Simulation summary

Q: What does r²SCAN give for CsKNa2SeTe [P4mm]?
A: The isotropic shear modulus μ (Hill approximation) is 9.06 GPa, the Hill Young's modulus E$_H$ is 23.30 GPa, the elastic modulus C$_{11}$ is 35.94 GPa, the elastic modulus C$_{12}$ is 6.80 GPa, the elastic modulus C$_{13}$ is 13.45 GPa and the elastic modulus C$_{33}$ is 24.91 GPa.

Task: estimate the PET-MAD-S 1.6 (machine-learned potential) result for orthorhombic Ta$_5$Re$_6$Si [Cmmm].
Answer: isotropic shear modulus μ (Hill approximation) 113.4 GPa, Hill Young's modulus E$_H$ 288.2 GPa, Γ-point frequency of the computational cell's topmost phonon branch 232.7 cm⁻¹, isotropic Poisson ratio (VRH) 0.271, longitudinal sound speed in the polycrystalline material 4.462 km s⁻¹ and transverse wave speed c$_T$ in a polycrystalline solid 2.503 km s⁻¹

Task: estimate the MACE-MPA-0 (machine-learned potential) result for rhombohedral Sr$_{12}$Ag$_3$Pt [R$\bar{3}$].
Answer: isotropic shear modulus μ (Hill approximation) 7.88 GPa, Hill Young's modulus E$_H$ 20.21 GPa, Γ-point frequency of the computational cell's topmost phonon branch 124.3 cm⁻¹, excess enthalpy over a mechanical mixture of R$\bar{3}$c Sr$_3$Pt and R$\bar{3}$c Sr$_3$Ag -4.123 meV per atom, isotropic Poisson ratio (VRH) 0.282 and longitudinal sound speed in the polycrystalline material 2.706 km s⁻¹

Task: estimate the PET-OMat-S (machine-learned potential) result for La2Rh3NiAs4 [P-4m2].
Answer: isotropic shear modulus μ (Hill approximation) 29.73 GPa, Hill Young's modulus E$_H$ 82.51 GPa, elastic modulus C$_{11}$ 159.7 GPa, elastic modulus C$_{12}$ 92.27 GPa, elastic modulus C$_{13}$ 109.7 GPa and elastic modulus C$_{33}$ 159.5 GPa

Task: estimate the PET-OMAD-S (machine-learned potential) result for monoclinic Al$_6$P$_5$As [C2].
Answer: isotropic shear modulus μ (Hill approximation) 41.44 GPa, Hill Young's modulus E$_H$ 106.0 GPa, Γ-point frequency of the computational cell's topmost phonon branch 430.0 cm⁻¹, isotropic Poisson ratio (VRH) 0.279, empirical Vickers hardness estimate 6.258 GPa and longitudinal sound speed in the polycrystalline material 7.207 km s⁻¹

Task: estimate the r²SCAN result for tetragonal Cs$_2$OsO$_4$ [I$\bar{4}$2m].
Answer: isotropic shear modulus μ (Hill approximation) 2.83 GPa, Hill Young's modulus E$_H$ 7.98 GPa, elastic modulus C$_{11}$ 25.22 GPa, elastic modulus C$_{12}$ 12.03 GPa, elastic modulus C$_{13}$ 11.02 GPa and elastic modulus C$_{33}$ 17.58 GPa

Q: What does PET-OMat-S (machine-learned potential) give for tetragonal ordered ZrSiTe$_{0.5}$Se$_{0.5}$ [P4mm]?
A: The isotropic shear modulus μ (Hill approximation) is 44.30 GPa, the Hill Young's modulus E$_H$ is 103.7 GPa, the elastic modulus C$_{11}$ is 171.9 GPa, the elastic modulus C$_{12}$ is 30.28 GPa, the elastic modulus C$_{13}$ is 30.88 GPa and the elastic modulus C$_{33}$ is 43.06 GPa.

Task: estimate the SevenNet-l3i5 (machine-learned potential) result for orthorhombic Rb$_2$TiF$_5$ [Immm].
Answer: isotropic shear modulus μ (Hill approximation) 11.38 GPa, Hill Young's modulus E$_H$ 30.66 GPa, isotropic Poisson ratio (VRH) 0.347, longitudinal sound speed in the polycrystalline material 3.809 km s⁻¹, transverse wave speed c$_T$ in a polycrystalline solid 1.843 km s⁻¹ and Debye temperature from elastic constants 229.3 K

Task: estimate the MACE-MPA-0 (machine-learned potential) result for CoNiAu2Sn8 [I4/mmm].
Answer: isotropic shear modulus μ (Hill approximation) 19.46 GPa, Hill Young's modulus E$_H$ 53.77 GPa, Γ-point frequency of the computational cell's topmost phonon branch 157.8 cm⁻¹, excess enthalpy over a mechanical mixture of P4/mmm NiAuSn$_4$ and P4/mmm CoAuSn$_4$ 0.890 meV per atom, isotropic Poisson ratio (VRH) 0.381 and longitudinal sound speed in the polycrystalline material 3.424 km s⁻¹

Q: What does EAM (force field) give for Co5Al3 [Cmmm]?
A: The isotropic shear modulus μ (Hill approximation) is 88.07 GPa, the Hill Young's modulus E$_H$ is 216.5 GPa, the isotropic Poisson ratio (VRH) is 0.229, the longitudinal sound speed in the polycrystalline material is 5.854 km s⁻¹, the transverse wave speed c$_T$ in a polycrystalline solid is 3.469 km s⁻¹ and the Debye temperature from elastic constants is 519.9 K.

Task: estimate the SevenNet-0 (machine-learned potential) result for hexagonal Y$_3$NiZn$_2$Al$_3$ [P$\bar{6}$2m].
Answer: isotropic shear modulus μ (Hill approximation) 22.23 GPa, Hill Young's modulus E$_H$ 60.84 GPa, elastic modulus C$_{11}$ 110.2 GPa, elastic modulus C$_{12}$ 62.39 GPa, elastic modulus C$_{13}$ 65.74 GPa and elastic modulus C$_{33}$ 89.54 GPa

Task: estimate the GGA-PBEsol result for monoclinic ordered Ta$_{0.5}$Nb$_{0.5}$As [Pc].
Answer: isotropic shear modulus μ (Hill approximation) 100.9 GPa, Hill Young's modulus E$_H$ 255.9 GPa, Γ-point frequency of the computational cell's topmost phonon branch 295.7 cm⁻¹, isotropic Poisson ratio (VRH) 0.268, longitudinal sound speed in the polycrystalline material 5.560 km s⁻¹ and transverse wave speed c$_T$ in a polycrystalline solid 3.130 km s⁻¹